Simulation summary

Task: estimate the AM05 result for InAs (+3% equibiaxial strain in (110)).
Answer: E_strained − E_unstrained 16.40 meV per atom and mean in-plane stress σ∥ (positive = tensile) 2.926 GPa

Task: estimate the SevenNet-l3i5+D3(BJ) (machine-learned potential) result for rock-salt ZnO in Fm-3m (+2% uniaxial strain along [110]).
Answer: E_strained − E_unstrained 2.152 meV per atom and uniaxial tensile stress (negative in compression) 3.414 GPa

Task: estimate the rigid-ion Morse (force field) result for ordered Mg0.5Zn0.5O in R-3m, no. 166 (uniaxial strain ε = +1.2% along [0001]).
Answer: E_strained − E_unstrained 1.177 meV per atom and uniaxial tensile stress (negative in compression) 3.409 GPa

Task: estimate the PET-MAD-S 1.6 (machine-learned potential) result for PdNi3Ge2Si2 in Pm, no. 6 (+2% equibiaxial strain in (001)).
Answer: E_strained − E_unstrained 6.567 meV per atom and mean in-plane stress σ∥ (positive = tensile) 3.882 GPa

Task: estimate the PET-OMat-S (machine-learned potential) result for Zn3S2Se in Cc, no. 9 (-2.4% strain along [100], no Poisson relaxation).
Answer: E_strained − E_unstrained 4.439 meV per atom and uniaxial tensile stress (negative in compression) -2.839 GPa

Q: What does DFT-LDA give for a nanosheet of ordered Hf0.5Zr0.5NBr (ΔL/L0 = +6% along the in-plane direction orthogonal to a shortest lattice vector, other dimensions clamped)?
A: The E_strained − E_unstrained is 31.71 meV per atom and the in-plane uniaxial stress (+ tensile, − compressive) is 8.886 N/m.

Q: What does PET-OMat-S (machine-learned potential) give for TaWMo in Fmm2, no. 42 (uniaxial strain ε = +3% along [100])?
A: The E_strained − E_unstrained is 12.70 meV per atom and the uniaxial tensile stress (negative in compression) is 8.105 GPa.

Q: What does MACE-MPA-0 (machine-learned potential) give for HfIr3Rh3As4 in Amm2, no. 38 (+1% equibiaxial strain in (100))?
A: The E_strained − E_unstrained is 1.571 meV per atom and the mean in-plane stress σ∥ (positive = tensile) is 1.528 GPa.

Task: estimate the GGA-PBEsol result for LuAuGe in P63mc, no. 186 (uniaxial strain ε = +0.5% along [0001]).
Answer: E_strained − E_unstrained 0.239 meV per atom and uniaxial tensile stress (negative in compression) 0.769 GPa

Q: What does PET-OMat-S (machine-learned potential) give for Ta4Nb3C7 in R-3m, no. 166 (+2% biaxial (0001) strain at constant perpendicular cell length)?
A: The E_strained − E_unstrained is 18.38 meV per atom and the mean in-plane stress σ∥ (positive = tensile) is 12.55 GPa.

Task: estimate the PET-OMAD-S (machine-learned potential) result for ordered Sn0.2Si0.3Ge0.5 in Imm2, no. 44 (+2% equibiaxial strain in (001)).
Answer: E_strained − E_unstrained 5.500 meV per atom and mean in-plane stress σ∥ (positive = tensile) 1.786 GPa

Task: estimate the PET-MAD-S 1.6 (machine-learned potential) result for InGa5AlSb7 in R3m, no. 160 (+2.4% equibiaxial strain in (10-10)).
Answer: E_strained − E_unstrained 9.953 meV per atom and mean in-plane stress σ∥ (positive = tensile) 2.170 GPa

Q: What does PET-MAD-S 1.6 (machine-learned potential) give for In6GaTe6Se in R3m (-1% biaxial strain in the (0001) plane)?
A: The E_strained − E_unstrained is 1.160 meV per atom and the mean in-plane stress σ∥ (positive = tensile) is -0.651 GPa.

Task: estimate the PET-MAD-S 1.6 (machine-learned potential) result for Hg2AsI in R3m, no. 160 (+0.8% equibiaxial strain in (0001)).
Answer: E_strained − E_unstrained 1.012 meV per atom and mean in-plane stress σ∥ (positive = tensile) 0.604 GPa

Q: What does EAM (force field) give for TaMo in R-3m, no. 166 (+1.5% equibiaxial strain in (0001))?
A: The E_strained − E_unstrained is 8.825 meV per atom and the mean in-plane stress σ∥ (positive = tensile) is 5.599 GPa.

Task: estimate the GGA-PBEsol result for IrCoGeSi in P21 (-1% uniaxial strain along [001]).
Answer: E_strained − E_unstrained 0.406 meV per atom and uniaxial tensile stress (negative in compression) -1.023 GPa

Q: What does PET-OMAD-S (machine-learned potential) give for ordered InP0.5As0.5 in R3m, no. 160 (-1.2% equibiaxial strain in (0001))?
A: The E_strained − E_unstrained is 2.929 meV per atom and the mean in-plane stress σ∥ (positive = tensile) is -1.507 GPa.

Task: estimate the PET-MAD-S 1.6 (machine-learned potential) result for HfSSe in R3m, no. 160 (uniaxial strain ε = +1% along [1-100]).
Answer: E_strained − E_unstrained 0.493 meV per atom and uniaxial tensile stress (negative in compression) 0.695 GPa

Q: What does GGA-PBEsol give for AlTaO4 in Cmmm (+2% biaxial strain in the (100) plane)?
A: The E_strained − E_unstrained is 14.79 meV per atom and the mean in-plane stress σ∥ (positive = tensile) is 10.89 GPa.

Q: What does GGA-PBE give for ordered AlP0.25As0.75 in Amm2, no. 38 (-1.6% equibiaxial strain in (001))?
A: The E_strained − E_unstrained is 4.324 meV per atom and the mean in-plane stress σ∥ (positive = tensile) is -1.891 GPa.

Task: estimate the r²SCAN result for ordered In0.5Ga0.5As in P3m1, no. 156 (+1.5% biaxial (11-20) strain at constant perpendicular cell length).
Answer: E_strained − E_unstrained 4.890 meV per atom and mean in-plane stress σ∥ (positive = tensile) 2.080 GPa

Q: What does DFT-LDA give for ordered Si0.5Sn0.5 in Pmma, no. 51 (uniaxial strain ε = -2% along [010])?
A: The E_strained − E_unstrained is 3.423 meV per atom and the uniaxial tensile stress (negative in compression) is -2.107 GPa.

Q: What does SevenNet-l3i5 (machine-learned potential) give for Co6HfZr2Si6 in C2/m, no. 12 (+3% equibiaxial strain in (100))?
A: The E_strained − E_unstrained is 17.68 meV per atom and the mean in-plane stress σ∥ (positive = tensile) is 6.843 GPa.

Task: estimate the GFN1-xTB (tight binding) result for MoSSe in P-6m2, no. 187 (uniaxial strain ε = -1% along [0001]) (remark: doubtful: it relaxed to a cell whose proportions differ from the given one's by over 8%).
Answer: E_strained − E_unstrained 0.441 meV per atom and uniaxial tensile stress (negative in compression) -0.802 GPa

Q: What does PET-OMat-S (machine-learned potential) give for Th2Sn3Bi3 in R-3m, no. 166 (uniaxial strain ε = +3% along [0001])?
A: The E_strained − E_unstrained is 5.636 meV per atom and the uniaxial tensile stress (negative in compression) is 2.046 GPa.

Task: estimate the GGA-PBEsol result for ordered Ge0.5Si0.5O2 in Cmmm, no. 65 (+2.4% strain along [001], no Poisson relaxation).
Answer: E_strained − E_unstrained 8.595 meV per atom and uniaxial tensile stress (negative in compression) 13.54 GPa

Q: What does rev-vdW-DF2 give for ordered SnTiS0.5Se3.5 in P3m1, no. 156 (uniaxial strain ε = +0.8% along [11-20])?
A: The E_strained − E_unstrained is 0.385 meV per atom and the uniaxial tensile stress (negative in compression) is 0.708 GPa.

Task: estimate the EAM (force field) result for NiFe in P4mm, no. 99 (-1.5% equibiaxial strain in (001)).
Answer: E_strained − E_unstrained 2.237 meV per atom and mean in-plane stress σ∥ (positive = tensile) -2.469 GPa

Task: estimate the PET-OMat-S (machine-learned potential) result for KLaMg2O4 in P4/mmm (+1.5% biaxial strain in the (001) plane).
Answer: E_strained − E_unstrained 5.948 meV per atom and mean in-plane stress σ∥ (positive = tensile) 4.141 GPa

Task: estimate the PET-OMat-S (machine-learned potential) result for LuRu3B2 in P6/mmm (-3% biaxial strain in the (0001) plane).
Answer: E_strained − E_unstrained 31.54 meV per atom and mean in-plane stress σ∥ (positive = tensile) -13.81 GPa

Task: estimate the MACE-MPA-0 (machine-learned potential) result for Fe3Co2Ni in P4/mmm, no. 123 (-0.5% equibiaxial strain in (100)).
Answer: E_strained − E_unstrained 0.311 meV per atom and mean in-plane stress σ∥ (positive = tensile) -0.834 GPa

Task: estimate the GGA-PBEsol result for VCoSi in F-43m, no. 216 (uniaxial strain ε = +3% along [001]).
Answer: E_strained − E_unstrained 9.078 meV per atom and uniaxial tensile stress (negative in compression) 7.405 GPa